First-principles data

Calculations on a neutral missing oxygen atom (v_O) in LaCu3Ni4O12 (No. 204) (oxygen-rich environment) with r2SCAN yield a formation enthalpy of 1.9 eV.
With r2SCAN, we obtain for a neutral missing oxygen atom (v_O) in Ni4Mn4Ti7TaO24 (No. 146) (oxygen-rich environment) a formation enthalpy of 5.3 eV.
With r2SCAN, we obtain for a neutral missing oxygen atom (v_O) in YSc2O4 (No. 63) (oxygen-rich environment) a formation enthalpy of 6.6 eV.
Calculations on a neutral missing nitrogen atom (v_N) in ScHf6N8 (No. 225) (nitrogen-rich environment) with r2SCAN yield a formation enthalpy of 3.8 eV.
With r2SCAN, we obtain for a neutral missing nitrogen atom (v_N) in Li2ZrN2 (No. 164) (nitrogen-rich environment) a formation enthalpy of 4.4 eV.
With r²SCAN+rVV10, we obtain for a neutral Te vacancy in Ba8Si2Te7 (P2/c) (Te-rich) a formation enthalpy of 4.3 eV.
With r2SCAN, we obtain for a neutral missing magnesium atom (v_Mg) in Ag4Mg8Al3CrTe16 (No. 115) (magnesium-rich environment) a formation enthalpy of 3.3 eV.
Calculations on a neutral missing antimony atom (v_Sb) in Y3SbTe6 (No. 12) (antimony-rich environment) with r²SCAN+rVV10 yield a formation enthalpy of 2.1 eV.
Calculations on a neutral missing oxygen atom (v_O) in LiScTiO4 (No. 91) (oxygen-rich environment) with r2SCAN yield a formation enthalpy of 6.7 eV.
With r2SCAN, we obtain for a neutral missing oxygen atom (v_O) in Cu3WO6 (No. 205) (oxygen-rich environment) a formation enthalpy of 3.0 eV.
With r²SCAN+U, we obtain for a neutral missing nickel atom (v_Ni) in Ca4Ni11FeO16 (No. 2) (nickel-rich environment) a formation enthalpy of 0.9 eV.
With r2SCAN, we obtain for a neutral missing aluminum atom (v_Al) in Sc2Al2C3 (No. 166) (aluminum-rich environment) a formation enthalpy of 4.1 eV.
With r2SCAN, we obtain for a neutral Sn vacancy in Hf3Au4Sn4 (I-42m) (Sn-rich) a formation enthalpy of 3.4 eV.
With r2SCAN, we obtain for a neutral O vacancy in Li2Al2W3TeO16 (Cmm2) (O-rich) a formation enthalpy of 1.6 eV.
With HSE06, we obtain for a neutral missing oxygen atom (v_O) in InGeAsO6 (No. 149) (oxygen-rich environment) a formation enthalpy of 4.2 eV.
Calculations on a neutral N vacancy in Zr36Cd15In3N19 (P3m1) (N-rich) with r2SCAN yield a formation enthalpy of 0.5 eV.